First-principles data

| Formula | Symmetry | Case | Method | Median speed (heat carriers along the best direction) [km/s] | Median lifetime (heat carriers along the best direction) [ps] |
|---|---|---|---|---|---|
| LaMg2ZnP3 | P63/mmc, No. 194 | at 600 K | r²SCAN | 2.1 | 4.9 |